First-principles data

At the r2SCAN+D3 level, SbAs<sub>3</sub>Te<sub>6</sub> in Pm, No. 6 shows a density of 6.20 g cm⁻³ and a formation energy with respect to competing phases of 21 meV atom⁻¹.

At the r2SCAN+rVV10 level, AlSiSe<sub>3</sub> in R-3, No. 148 shows a density of 4.29 g cm⁻³, a formation energy with respect to competing phases of -3 meV atom⁻¹ and a cohesive energy of 4.06 eV/atom.

According to r2SCAN meta-GGA, CeMgRe2B8 in Amm2 has a density of 8.44 g cm⁻³, a formation energy with respect to competing phases of 117 meV atom⁻¹, a cohesive energy of 6.25 eV/atom and a DOS at E<sub>F</sub> of 0.15 per eV per atom.

At the DFT (PBE) level, CrCoB<sub>2</sub> in Pmmn, No. 59 shows a density of 6.82 g cm⁻³, a formation energy with respect to competing phases of 13 meV atom⁻¹, a cohesive energy of 5.86 eV/atom and a DOS at E<sub>F</sub> of 0.46 per eV per atom.